Simulation summary

PET-MAD-S 1.6 (machine-learned potential) gives BaSrCd$_2$Zn$_2$N$_4$ [Amm2, orthorhombic] a shear modulus (Hill average) of 23.83 GPa, a Young's modulus (Hill average) of 64.60 GPa, a Poisson's ratio (Hill average) of 0.355, a longitudinal speed of sound in a polycrystal of 4.218 km/s, a transverse speed of sound in a polycrystal of 1.997 km/s and an elastic Debye temperature of 256.8 K.

PET-MAD-S 1.6+D3(BJ) (machine-learned potential) gives SiBr$_3$At [Pmn2$_1$, orthorhombic] a shear modulus (Hill average) of 4.41 GPa, a Young's modulus (Hill average) of 10.79 GPa and a Poisson's ratio (Hill average) of 0.224.

DFT-r2SCAN predicts that MnGe$_2$ [I4/mmm, tetragonal] (remark: doubtful) has a shear modulus (Hill average) of 40.60 GPa, a Young's modulus (Hill average) of 93.83 GPa, an elastic constant C11 of 71.20 GPa, an elastic constant C12 of 21.64 GPa, an elastic constant C13 of 27.59 GPa and an elastic constant C33 of 130.0 GPa.

MACE-MPA-0+D3(BJ) (machine-learned potential) gives CsRbI$_2$O$_6$ [Pm, monoclinic] a shear modulus (Hill average) of 15.47 GPa, a Young's modulus (Hill average) of 38.27 GPa, a Poisson's ratio (Hill average) of 0.237, a longitudinal speed of sound in a polycrystal of 3.074 km/s, a transverse speed of sound in a polycrystal of 1.806 km/s and an elastic Debye temperature of 220.0 K.

DFT-r2SCAN gives In$_5$Ga$_3$As$_8$ [C2/m, monoclinic] a shear modulus (Hill average) of 32.15 GPa, a Young's modulus (Hill average) of 84.31 GPa, a Poisson's ratio (Hill average) of 0.311, a longitudinal speed of sound in a polycrystal of 4.184 km/s, a transverse speed of sound in a polycrystal of 2.191 km/s and an elastic Debye temperature of 262.7 K.

DFT-r2SCAN gives bcc Nb (remark: doubtful) a shear modulus (Hill average) of 27.51 GPa, a Poisson's ratio (Hill average) of 0.426, a longitudinal speed of sound in a polycrystal of 4.990 km/s, a transverse speed of sound in a polycrystal of 1.791 km/s and an elastic Debye temperature of 231.2 K. In experiments on it, the shear modulus is 38.2 GPa (polycrystal, 293 K, compact niobium), the Poisson's ratio is 0.397 (bcc), the longitudinal speed of sound is 4.92 km/s (polycrystal, 293 K), the transverse speed of sound is 2090 m/s and the Debye temperature is 275 K (low-temperature value).

PET-OMAD-S (machine-learned potential) predicts that ZrTiTa2N4 [Pmm2] has a shear modulus (Hill average) of 154.0 GPa, a Young's modulus (Hill average) of 389.3 GPa, a Poisson's ratio (Hill average) of 0.264, a longitudinal speed of sound in a polycrystal of 6.597 km/s, a transverse speed of sound in a polycrystal of 3.736 km/s and an elastic Debye temperature of 565.2 K.

DFT-PBEsol gives Fe$_2$Co$_3$PdNi$_2$ [Cmmm, orthorhombic] a shear modulus (Hill average) of 102.8 GPa, a Young's modulus (Hill average) of 267.4 GPa, a Poisson's ratio (Hill average) of 0.300, a longitudinal speed of sound in a polycrystal of 6.156 km/s, a transverse speed of sound in a polycrystal of 3.291 km/s and an elastic Debye temperature of 489.2 K.